Simulation summary

gaseous SiMe2F, name: fluorodimethylsilicon; ωB97M-V//ωB97X-D3(BJ); Si 3p contribution to the hole orbital after ionisation without geometry relaxation: 55 %; Si 3s contribution to the hole orbital after ionisation without geometry relaxation: 16 %; C 2p contribution to the hole orbital after ionisation without geometry relaxation: 9 %; H 1s contribution to the hole orbital after ionisation without geometry relaxation: 7 %; F 2p contribution to the hole orbital after ionisation without geometry relaxation: 6 %; hole-orbital weight outside the occupied free-atom shells (vertical ionization): 5 %
CuAu-I ordered InGaAs2 in P-4m2, Pt on Ga's site, net spin 0 μB at charge +1 and 1 μB at charge 0; r²SCAN (remark: the spin is unsure; such energies were too low in their lab check); Eem for electron capture at q = +1 (vertical, if radiative): 0.14 eV; E_abs for electron photoemission to the conduction band from q = 0 (vertical): 0.25 eV; vertical hole photoionization energy of the defect in charge state +1: 0.16 eV
model 2 of the amorphous SiO2/amorphous InGaZnO4 heterostructure, O vacancy with added 2 F (charge 0; 2.9 Å into the amorphous InGaZnO4 from the interface; nearest its centre are F at 1.1 Å, F at 1.3 Å and Ga at 2.0 Å) in a stack; PBEsol on HSE06 geometries (remark: atoms' shifts narrowly missed their lab check; one small model of the interface; includes a wider rearrangement of the stack); initial-state Zn 2p binding energy shift due to the defect, for a single atom 3.0 Å from the defect centre: -0.62 eV; initial-state O 1s binding energy shift due to the defect, for a single atom 3.1 Å from the defect centre: -0.90 eV; initial-state In 3d binding energy shift due to the defect, for a single atom 3.2 Å from the defect centre: 0.39 eV; initial-state O 1s binding energy shift due to the defect, for a single atom 3.2 Å from the defect centre: 0.17 eV; defect-induced O 1s XPS binding energy shift in the initial-state approximation for an atom located 3.3 Å from the center of the defect, ranked 3rd of the 3 types there in descending order of value: -0.06 eV; defect-induced chemical shift of the oxygen 1s binding energy (initial state, one atom, 2nd highest value among 3 environments at 3.3 Å from the defect centre): 0.00 eV
scandium-doped wurtzite AlN (16.7% of cation sites), (0001) thin film under +2% biaxial strain, one quasirandom Al40Sc8N48 supercell; r2SCAN+rVV10; volume/cation: 22.33 Å³; c/a axial ratio: 1.511; average internal parameter u: 0.3959; half the trace of the in-plane stress tensor (tensile positive): 7.1 GPa
amorphous SiO2 film surface with an areal OH density of 4.1/nm², reaction [C4H12NSi]* + Ru(C6H6)(chd) → [C4H12NSi]Ru(C6H6)* + chd (Ru(C6H6)(chd) = (benzene)(1,3-cyclohexadiene)ruthenium) at a full inhibitor layer of bis(dimethylamino)dimethylsilane (bound by SiMe2(NMe2)2 + H* → SiC4H12N* + C2H7N; 2.1 per nm²), less one molecule per cell,, cell footprint 1.45 nm², gas pressure set to 10 Pa; transition-state theory on rev-vdW-DF2//r2SCAN+rVV10 (remark: not checked against measurements; a spectator ligand has slipped on or left its metal; an unconfirmed saddle; one patch of a glass that a learned potential made; the reference layer relaxed to a lower form; the slab has a lower form; with estimated vibrations); log10 of the net rate per site in s⁻¹ at 150 °C, ignoring competing reactions: -25.1; log10 of the net rate per site in s⁻¹ at 250 °C, ignoring competing reactions: -20.6; log10 of the net rate per site in s⁻¹ at 350 °C, ignoring competing reactions: -17.5
wurtzite Al0.75Sc0.25N carrying Mg on the cation sublattice at 2.08% site occupancy and O on the anion sublattice at 2.08% site occupancy, fully relaxed, one Al35Sc12MgN47O SQS, uniform switching through the layered hexagonal (P6_3/mmc) structure; HSE06 on r2SCAN+rVV10 geometries; theoretical band gap (at the transition state): 3.14 eV
molybdenum in Im-3m, isolated 0.16 nm thick (100) slab, 1 monolayer; r²SCAN (remark: the relaxation wasn't fully converged; magnetic here, unlike the bulk, perhaps spuriously); DOS at EF: 1.12 states/(eV atom)
KZrS2 in R-3m, r2SCAN structure; r2SCAN + Boltzmann transport with a constant mean free path (remark: this method missed its lab check; the lattice has imaginary phonons at 295 K in one or more functionals; so anisotropic that a polycrystal's value can lie far from the mean); ordinary Hall effect (OHE) coefficient in a weak a-axis magnetic field at 295 K (negative for electrons): -3.13 ×10⁻¹⁰ m³/C; low-field ordinary Hall coeff. (295 K, B ∥ c, n-type negative): -4.31 ×10⁻¹⁰ m³/C; ordinary RH at 295 K (low-field limit, directional average, negative if electron-like): -3.53 ×10⁻¹⁰ m³/C
gas-phase ion-pair formation e⁻ + GeMe(OMe) → Ge(OMe)⁺ + CH3⁻ + e⁻; PBE0-D3(BJ)//ωB97X-D3(BJ) (remark: not checked against measurements); thermochemical threshold at 0 K: 9.34 eV
clean W(110) surface, hexanethiol adsorbed, cell footprint 1.13 nm², gas pressure set to 10 Pa; transition-state theory on rev-vdW-DF2//r2SCAN+rVV10 (remark: this method missed its lab check on desorption); lg θeq for molecular adsorption at 250 °C, with no reactions considered: 0.0
cubic indium sesquioxide, Cu_{In}, charge -1, spin 1/2, on the In site with 6 O at a mean 2.19 Å, about C2 symmetry, nucleus: O with 1 Cu at 1.99 Å and 3 In at 2.18 to 2.21 Å, 1.99 Å from the atom with the most spin, mean of 2 alike; HSE; spin-up minus spin-down p occupation in the atom's PAW sphere: 0.056 electrons
hafnon (hafnium orthosilicate), F_{O}–V_{Si} complex, ground-state configuration in each charge state; HSE (remark: not checked against measurements); formation energy relative to the unstrained crystal at -1.5% hydrostatic volume strain, charge -3, Fermi energy at the valence band edge: 199 meV; formation energy relative to the unstrained crystal at +1.5% hydrostatic volume strain, charge -3, Fermi energy at the valence band edge: -233 meV; ΔE_form (-2% biaxial strain, (001) plane, q = -3, EF at VBM): 202 meV; ΔE_form (+2% biaxial strain, (001) plane, q = -3, EF at VBM): -345 meV; change in defect formation energy at -1% strain under uniaxial stress along [100] for charge state -3, most favorable orientation, Fermi level at the VBM: 42 meV; change in defect formation energy at +1% strain under uniaxial stress along [100] for charge state -3, most favorable orientation, Fermi level at the VBM: -81 meV
non-crystalline InGaZnO4 formed by cooling at 3 kelvin per picosecond, Zn atom (bonded to 4 O; 3.21 Å from the defect) at interstitial H (charge -1; as H on metal; nearest metals Zn at 1.7 Å, In at 2.0 Å, Ga at 2.4 Å, Zn at 3.0 Å and Ga at 3.1 Å); r²SCAN (remark: not checked against measurements; a learned potential made the glass; usually not the lowest form at this charge; without the cell's charged background, about 0.2 eV higher per unit of positive charge; with the core hole its sign may differ); Zn 1s binding energy shift without final-state effects, relative to the Zn average in the defect-free film: -0.30 eV; ΔEB(Zn 1s, initial state) with respect to the same site in the defect-free cell: -0.23 eV
an isolated pair of neutral Ge and Nb atoms, lowest electronic state found, head-on collision, by centre-of-mass energy; scalar-relativistic LDA (remark: not checked against measurements); classical turning point at 1000 eV: 0.615 Å; classical turning point at 3000 eV: 0.4378 Å
gaseous Rh(thd)(CO), name: carbonyl(2,2,6,6-tetramethyl-3,5-heptanedionato)rhodium; PBE0-D3(BJ)//ωB97X-D3(BJ) (remark: not checked against measurements); IE_v: 7.40 eV; adiabatic IE: 7.28 eV; vertical electron affinity (VEA): 1.11 eV; AEA: 1.57 eV; vertical detachment energy (VDE) of the anion: 2.19 eV
gas-phase oxidative addition Ir(MeCp) + HI → IrH(MeCp)I; PBE0-D3(BJ)//ωB97X-D3(BJ) (remark: the same calculation in ωB97M-V missed its lab check on transition metals' reaction enthalpies; strong spin-orbit coupling is left out); heat of reaction ΔH at 298 K: -386.1 kJ mol⁻¹